Computed values

| formula | space group | theory | theoretical band gap [eV] |
|---|---|---|---|
| CdF2Na2O | I4/mmm, No. 139 | r²SCAN+rVV10 | 0.9 |